Calculated properties

Within PBEsol, SrFeCO2 (#123) is found to have a net magnetic moment μ of 0.34 μB per atom.
Ti3VO8 (#71) was studied in revTPSS, where its net magnetic moment μ equals 0.08 μB per atom.
Within HSE06, cubic perovskite SrMnO3 (remark: not the ground state) is found to have a net magnetic moment μ of 0.60 μB per atom.
Within PBEsol, FeGa (Pm-3m) is found to have a net magnetic moment μ of 0.34 μB per atom.
Within LDA, ThFe2 (#227) is found to have a net magnetic moment μ of 0.81 μB per atom.
Within PBE, a nanosheet of VSSe is found to have a net magnetic moment μ of 0.33 μB per atom.
ScTiO3 (#167) (with the lattice vectors of ScLuO3) was studied in PBE, where its net magnetic moment μ equals 0.20 μB per atom.
In2V2O3S3 (#5) was studied in HSE06, where its net magnetic moment μ equals 0.40 μB per atom.
MnB3C (P21/c) was studied in PBE, where its net magnetic moment μ equals 0.00 μB per atom.
Within r2SCAN+D3(BJ), Ba2NdSbO6 (R-3) (-2.4% uniaxial strain along [0001]) (remark: 4f moments left out) is found to have a net magnetic moment μ of 0.00 μB per atom.
NiPt (#187) (ε_[0001] = +3.6%, uniaxial) was studied in LDA, where its net magnetic moment μ equals 0.50 μB per atom. In the lab, unstrained NiPt (disordered, Fm-3m) shows a saturation moment per atom of 0.25 μB (disordered, vibrating sample magnetometer).
Within PBE, MoSn3S8 (#166) (remark: not the ground state) is found to have a net magnetic moment μ of 0.16 μB per atom.